First-principles data

compound, symmetry, case, functional, remark, result
zirconium, P63/mmc, "B at a vacancy trap site, B next to 6 Zr", r2SCAN meta-GGA, not checked against measurements; a site further from the vacancy may bind it more, vacancy trapping energy of interstitial boron neglecting zero-point energy (positive when trapping is favorable) -0.03 eV; interstitial B–vacancy binding energy including zero-point energy (positive = attractive) -0.03 eV
bare TiO2(110) in the rutile structure, -, "ordered monolayer of the alcohol C12H26O (R-OH → RO* + H*, R = dodecyl, H* on a surface anion)", rev-vdW-DF2, "this kind of calculation missed its lab check; sensitive to the slab's thickness; at one density or more, not every molecule is bonded to the surface; at one density or more, protons moved, so the layer isn't quite the equation's product", "packing density with the lowest energy per molecule among 2.61, 3.49 and 5.23 3.49 molecules/nm²"